Computed values

When gallium niobate (No. 12) is calculated with DFT (LDA) (remark: doubtful: it includes the strain energy of another functional's geometry), the formation energy from the elements is -2.72 eV atom⁻¹.
We ran rev-vdW-DF2 on ZrTiSi (I4/mmm) and found that its volume is 17.5 Å³ per atom.
When PdSrF6 (No. 225) (+3% (001) biaxial strain) is calculated with DFT-r2SCAN (remark: without LO-TO splitting), the ω_max(Γ) is 604 cm^-1.
We ran PET-OMat-S (machine-learned potential) on Ru3WSi2 (No. 123) and found that its volume is 13.4 Å³ per atom.
When In2AgSc3 (No. 123) is calculated with PET-OMat-S (machine-learned potential), the K0 is 69 GPa.
When HfCaNa2Te4 (No. 10) (at 6 GPa) is calculated with DFT-HSE06, the calculated smallest direct gap is 0.549 eV.
We ran r2SCAN+SOC on ZnCuAuTa (No. 216) (keeping the HfAuCuZn lattice) and found that its DOS near EF (about ±0.2 eV) is 0.420 states/eV per atom and its mean carrier speed at the Fermi energy is 4.689 10⁵ m/s.
When Si4Ge3Sn (No. 8) (-1% (001) biaxial strain) is calculated with DFT-HSE06 (remark: doubtful), the calculated smallest direct gap is 0.892 eV.